When cubic Pu3MnTl4O12 [Im-3m] is calculated with HSE06, the calculated energy band gap is 1.6 eV. We ran HSE06 on monoclinic AgICl [C2/m] and found that its calculated energy band gap is 0.2 eV. When trigonal PuYRbCl6 [P-31c] is calculated with r2SCAN+rVV10, the calculated energy band gap is 0.7 eV. We ran HSE06 on triclinic FeCuI2Br2 [P1] and found that its calculated energy band gap is 1.9 eV. We ran HSE06 on LiYb2OsO6 [P21/c] and found that its calculated energy band gap is 2.5 eV. We ran HSE06 on cubic TiCu3NaSe4 [P-43m] and found that its calculated energy band gap is 2.4 eV. When Y3ZnGe2 [Pnma] is calculated with r2SCAN, the calculated energy band gap is 0.0 eV. When rhombohedral SrMn2P2O8 [R-3] is calculated with HSE06, the calculated energy band gap is 5.7 eV. We ran HSE06 on triclinic VAlO3 [P-1] and found that its calculated energy band gap is 2.9 eV. We ran r2SCAN+rVV10 on monoclinic U2S3I2 [C2/m] and found that its calculated energy band gap is 0.3 eV. When tetragonal USrNa2F8 [I-4m2] is calculated with HSE06, the calculated energy band gap is 3.4 eV. When rhombohedral RuIn3K3O8 [R-3m] is calculated with HSE06, the calculated energy band gap is 1.9 eV. When rhombohedral AgLaSe2 [R-3m] is calculated with HSE06, the calculated energy band gap is 2.6 eV. When triclinic C16H12FIO2S [P-1] is calculated with HSE06, the calculated energy band gap is 4.2 eV. When orthorhombic Sn6Mg5 [Immm] is calculated with r2SCAN, the calculated energy band gap is 0.0 eV. When hexagonal AgLi2As [P6_3/mmc] is calculated with r2SCAN, the calculated energy band gap is 0.0 eV. We ran HSE06 on monoclinic K3NpO6 [P2_1/c] and found that its calculated energy band gap is 2.5 eV. When monoclinic PbNa4Ge2Te6 [C2] is calculated with HSE06, the calculated energy band gap is 1.5 eV. When CuNiAlF6 [P-31c] is calculated with HSE06, the calculated energy band gap is 3.0 eV. We ran HSE06 on monoclinic yttrium polyphosphate [Cc] and found that its calculated energy band gap is 7.7 eV. We ran r2SCAN on monoclinic TaPaO5 [C2/c] and found that its calculated energy band gap is 3.2 eV. We ran HSE06 on monoclinic Zr2Br3Cl3 [Pm] and found that its calculated energy band gap is 0.9 eV. We ran HSE06 on orthorhombic InAgCsF6 [Imma] and found that its calculated energy band gap is 2.6 eV. We ran HSE06 on orthorhombic AgNa2PS4 [Pmn2_1] and found that its calculated energy band gap is 3.0 eV. We ran HSE06 on orthorhombic NiMn5O10B2 [Pmc2_1] and found that its calculated energy band gap is 1.5 eV. We ran HSE06 on tetragonal PbTlRbF4 [I4mm] and found that its calculated energy band gap is 4.4 eV. We ran HSE06 on triclinic CrV3Sb2P6O24 [P1] and found that its calculated energy band gap is 3.0 eV. When CaRhTeO6 [P-31c] is calculated with r2SCAN, the calculated energy band gap is 0.2 eV. When 6H-perovskite Ir2TiBa3O9 is calculated with HSE06, the calculated energy band gap is 0.0 eV. We ran r2SCAN+rVV10 on monoclinic UMn2Na2Se6 [C2/m] and found that its calculated energy band gap is 0.0 eV. We ran HSE06 on monoclinic SnCrLi4O6 [C2] and found that its calculated energy band gap is 2.5 eV. We ran HSE06 on orthorhombic AgLa2TlS4 [Cmcm] and found that its calculated energy band gap is 2.0 eV.